Calculated properties

Formula, Symmetry, Method, Density of states within about 0.4 eV of the Fermi level [states/eV per atom]
InB5P3As3, Cm, HSE06, 0.092